With PBEsol, we obtain for La18Ir3Co2Ni [P-1] a volume of 32.5 Å³/atom.

With PBEsol, we obtain for a neutral Mg-on-Se antisite (site 2 of 4) in Mg3Cd3Se4Te2 [P3m1] (48-atom cell, from the pure elements) a formation energy of 4.58 eV.

Calculations on the (100) surface of Sc4CNO2 [I4/mmm] (6.7 Å film) with MS1 yield a computed band gap of 0.00 eV.

Calculations on the PtPd5(11-20) surface [P-6m2] (8.2 Å thick film) with EAM (force field) yield a surface energy of 1.92 J/m2.